| compound | symmetry | system | functional | result |
|---|---|---|---|---|
| AlReO4 | Cmmm | - | r²SCAN | atomic volume 9.8 Å^3/atom |
| Ba6Gd2Te3O18 | R-3m | - | r²SCAN | volumetric mass density 6.82 g/cm³; energy relative to the most stable decomposition products -36 meV atom⁻¹; cohesive energy (E<sub>coh</sub>) 5.30 eV atom⁻¹ |
| Sn<sub>2</sub>Na<sub>4</sub>Sb<sub>2</sub>IBr | #160 | temperature: 600, bands: hse06, carriers: electrons, doping: 19 | AMSET without the carriers' screening of phonons (r²SCAN's bands fitted to HSE06's, with spin-orbit coupling) | AMSET-calculated electron mobility μ<sub>e</sub> at 600 K 41 cm2/V·s; second-best-axis μ<sub>n</sub> at 600 K computed with AMSET 57 cm2/V·s; Fröhlich scattering fraction for electrons in the impurity-free crystal at 600 K 89 %; inverse electron lifetime due to polar phonons in the impurity-free crystal at 600 K 122.1 per ps; μ<sub>e</sub> (n = 10¹⁹ cm⁻³, 600 K, AMSET) 36 cm2/V·s; AMSET n-type conductivity at 600 K for n = 10¹⁹ cm⁻³ 58 S/cm |
| AlTa3O6 | P6322 | temperature: 300 | Boltzmann equation in r²SCAN | isotropic average of the lattice thermal conductivity tensor at 300 K (Boltzmann transport, r2SCAN meta-GGA) 27.10 W/m-K; 300 K lattice thermal conductivity (LTC) in the lowest-κ direction from r2SCAN Boltzmann transport calculations 12.01 W/m-K; max-to-min anisotropy ratio of the phonon thermal conductivity at 300 K from r²SCAN BTE calculations 2.88; mean phonon Γ/ω at 300 K (r2SCAN BTE) 0.74 %; off-diagonal fraction κ<sub>OD</sub>/κ<sub>L</sub> at 300 K (BTE, r2SCAN) 1.10 % |
| Co3NiB4 | Pm | - | r²SCAN | shear modulus 151 GPa; Young's modulus 390 GPa |
| CdCu<sub>2</sub>GeSe<sub>3</sub>S | #8 | - | r²SCAN | computed E<sub>g</sub>^dir 0.30 eV |
| InGa<sub>2</sub>P<sub>3</sub> (indium gallium phosphide) | #44 | - | r²SCAN+rVV10 | net spin moment 0.00 μB per atom |
| CoAlB<sub>2</sub>O<sub>6</sub> | #148 | temperature: 300, grain: 20, mass of: Al, mass: 69.7 | Boltzmann equation in r²SCAN+U, with Al's mass set to 69.7 | fraction of κ<sub>L</sub> due to wave-like tunneling at 300 K from the r2SCAN+U Boltzmann transport equation with one element's atomic mass altered 1.00 %; 4ph share of the total scattering rate of heat-carrying phonons at 300 K (r2SCAN+U phonon BTE, mass substitution on one element) 2.0 %; phonon mean free path at 50% cumulative lattice thermal conductivity at 300 K (BTE, r2SCAN+U, one element's mass changed) 99.8 nm; a-axis lattice thermal conductivity at 300 K (BTE, r2SCAN+U, atomic mass of one element modified) 38.80 W/m-K; b-axis lattice thermal conductivity κ<sub>l</sub> at T = 300 K from Boltzmann transport theory in r2SCAN+U, with one element assigned a different mass 38.80 W/m-K; c-axis lattice thermal conductivity at 300 K from the Boltzmann transport equation in r2SCAN+U with the atomic mass of one element modified 33.90 W/m-K |
| ZnPbP<sub>8</sub> (zinc lead phosphide) | #11 | - | Boltzmann equation in r²SCAN | off-diagonal fraction κ<sub>OD</sub>/κ<sub>L</sub> at 300 K (BTE, r2SCAN) 3.60 %; max-to-min anisotropy ratio of the phonon thermal conductivity at 300 K from r²SCAN BTE calculations 2.71; 300 K lattice thermal conductivity (LTC) in the lowest-κ direction from r2SCAN Boltzmann transport calculations 2.33 W/m-K; mean phonon Γ/ω at 300 K (r2SCAN BTE) 1.33 %; isotropic average of the lattice thermal conductivity tensor at 300 K (Boltzmann transport, r2SCAN meta-GGA) 4.24 W/m-K |
| Hf<sub>3</sub>ScNi<sub>3</sub>TlTe<sub>8</sub> | #8 | - | r²SCAN | bulk modulus K 23 GPa |
| ordered Mg<sub>0.5</sub>Zn<sub>0.5</sub>S | #115 | - | r²SCAN | κ<sub>L</sub> along a at 300 K (BTE, r2SCAN) 18.90 W/m-K; phonon thermal conductivity along b at 300 K from r²SCAN Boltzmann transport calculations 18.90 W/m-K; κ<sub>L</sub>,c(300 K) from DFT (r2SCAN) + phonon BTE 15.03 W/m-K; phonon mean-free-path at a normalised accumulated thermal conductivity of 0.5 at 300 K (Peierls–Boltzmann equation, r²SCAN) 96.3 nm; lattice contribution to the thermal conductivity at 300 K (directional average, single isotope per element, r2SCAN + BTE) 18.55 W/m-K; τ<sub>4ph</sub>⁻¹/τ<sub>tot</sub>⁻¹ for heat-carrying modes (r2SCAN-BTE, T = 300 K) 9.7 % |
| Cu3In | I4/mmm | - | r²SCAN+rVV10, from the Fermi surface | mean intraband plasma frequency 9.31 eV |